Computed values

With r2SCAN meta-GGA, we obtain for a tetragonal Al2Ho3(101) slab [P42/mnm] (outermost layer Ho, subsurface Al) a surface energy σ of 1.1 J m-2.

Calculations on the (10-10) surface of Zr5Sn3 [P63/mcm] (ending in Sn over Zr) with r2SCAN meta-GGA yield a surface energy σ of 1.6 J m-2.

With r2SCAN meta-GGA, we obtain for an orthorhombic RhLaS3(101) slab [Pnma] (outermost layer S, subsurface La) a surface energy σ of 0.9 J m-2.

With r2SCAN meta-GGA, we obtain for a rhombohedral Sc2S3(11-26) slab [R-3] (outermost layer 2 S, subsurface ScS) a surface energy σ of 0.6 J m-2.

With r2SCAN meta-GGA, we obtain for an orthorhombic Ti5C4N(011) slab [Immm] (outermost layer a half-occupied layer of N, subsurface Ti) a surface energy σ of 2.4 J m-2.

Calculations on a tetragonal Ti4CO(100) slab [I41md] (outermost layer Ti, subsurface Ti2CO) with r2SCAN meta-GGA yield a surface energy σ of 2.5 J m-2.

Calculations on a monoclinic GdNO5H2(10-1) slab [P21] (outermost layer a half-occupied layer of O, subsurface N (out of NO), O (out of GdO), O, Gd (out of GdO), O (out of NO), H, H, a half-occupied layer of O and 2 O) with r²SCAN+rVV10 yield a surface energy σ of 0.7 J m-2.

Calculations on the (121) surface of GdScS3 [Pnma] (ending in S over 2 S, S and S) with r2SCAN meta-GGA yield a surface energy σ of 0.7 J m-2.